First-principles data

crystal & space group & measured & functional & remark & result \\
\hline
B2 Pr1 Ru3 & P6/mmm, No. 191 & - & r²SCAN & 4f moments left out & net magnetization 0.0 μB per atom \\
V12Ga & I4/m & - & GGA-PBE & - & net magnetization 0.0 μB per atom \\
CoAlSi & P4/nmm & - & r²SCAN & - & calculated density 4.77 g/cm3; energy relative to the most stable decomposition products 33 meV atom⁻¹; E$_{coh}$ 4.73 eV per atom; electronic density of states at the Fermi level N(E$_{F}$) 0.30 per eV per atom \\
B1 Be1 Ni4 & P4/nbm, No. 125 & - & r²SCAN & - & bulk elastic modulus 238 GPa \\
Ba2H3PO3(HPO3)2 & P1 & - & HSE & - & theoretical minimum vertical gap between the valence and conduction bands 7.55 eV \\
Fe2 O5 Sr3 & Immm, No. 71 & - & r2SCAN+rVV10 & - & net magnetization 0.0 μB per atom \\
Ag1 Tb1 Te2 & P$\bar{4}$2$_{1}$m, No. 113 & - & r2SCAN+rVV10 & - & calculated density 7.37 g/cm3; energy relative to the most stable decomposition products -1 meV atom⁻¹ \\
Ca1 F6 Si1 & Fm$\bar{3}$m, No. 225 & Ca1 F6 Si1 (phase not stated): density 2.66 g/cm³ (291 K) & r²SCAN & - & calculated density 2.48 g/cm3; energy relative to the most stable decomposition products -60 meV atom⁻¹; E$_{coh}$ 5.27 eV per atom \\
K1 Pt3 Si1 & P4mm, No. 99 & - & r²SCAN & - & net magnetization 0.0 μB per atom \\
Ca5 N6 Ti2 & Cm, No. 8 & - & r²SCAN & - & V/N 16 Å3/atom \\
B4 Fe1 Nd2 Os3 & C2, No. 5 & - & GGA-PBE & - & bulk elastic modulus 178 GPa \\
Sr2IrTaO6 & I4/m & - & r²SCAN & - & calculated density 8.47 g/cm3; energy relative to the most stable decomposition products 12 meV atom⁻¹; E$_{coh}$ 6.25 eV per atom \\
Ga2V3O8 & C2/m & - & r2SCAN+U & - & theoretical minimum vertical gap between the valence and conduction bands 1.04 eV \\
Ag1 Cu1 Ge1 Li1 & F$\bar{4}$3m, No. 216 & - & a learned potential, on a structure that the potential relaxed and DFT didn't & - & volume of the MLFF-optimized structure without DFT optimization 14.13 Å3/atom; MLIP formation energy (MLIP-relaxed structure, no DFT relaxation) -0.127 eV per atom; MLIP energy above competing phases (MLIP-relaxed structure, no DFT relaxation) 52 meV atom⁻¹ \\
F1 Lu1 O1 & P4/nmm, No. 129 & - & HSE & - & theoretical minimum vertical gap between the valence and conduction bands 4.71 eV \\
H2 Li2 Pt1 & I4/mmm, No. 139 & - & r²SCAN & - & net magnetization 0.0 μB per atom \\